Computed values

rev-vdW-DF2//r2SCAN+rVV10 run on clean Ge(001) 2×1, reaction C2H4(g) → C2H4* (addition to dangling bonds; one C atom bonds to each site) at neighbouring atoms of two dimers in one row (bare Ge and bare Ge), 2.56 nm² surface cell (remark: r2SCAN+rVV10 missed its lab check on barriers) finished: activation barrier (from the adsorbed state) = 0.32 eV, transition-state energy (relative to the separated reactants) = -0.25 eV, reverse barrier = 0.63 eV